With r2SCAN meta-GGA, we obtain for monoclinic Zr6Sn3N2 (C2/m, No. 12) a Sn-site bond length averaged over the 6 nearest neighbours of 3.093 angstrom.
With r²SCAN+rVV10, we obtain for monoclinic Ti2SnSe6 (C2/m, No. 12) a Sn-site bond length averaged over the 6 nearest neighbours of 2.688 angstrom.
Calculations on monoclinic Sn4AtI7 (Cm, No. 8) with r²SCAN+rVV10 yield a Sn-site bond length averaged over the 6 nearest neighbours of 3.193 angstrom.
Calculations on monoclinic In2MnSn2S6 (C2/m, No. 12) with GGA-PBEsol yield a Sn-site bond length averaged over the 6 nearest neighbours of 2.800 angstrom.
Calculations on monoclinic CdSnSi2O7 (C2, No. 5) with r2SCAN meta-GGA yield a Sn-site bond length averaged over the 6 nearest neighbours of 2.061 angstrom.
With HSE06 hybrid DFT, we obtain for In2SnBr2I4 (C2/m) a Sn-site bond length averaged over the 6 nearest neighbours of 2.783 angstrom.
With r²SCAN+D3(BJ), we obtain for monoclinic ordered SnZrSe3.5Te0.5 (Pm, No. 6) a Sn-site bond length averaged over the 6 nearest neighbours of 2.761 angstrom.
With r²SCAN+rVV10, we obtain for monoclinic SnBiTe3 (P2_1/m, No. 11) a Sn-site bond length averaged over the 6 nearest neighbours of 3.084 angstrom.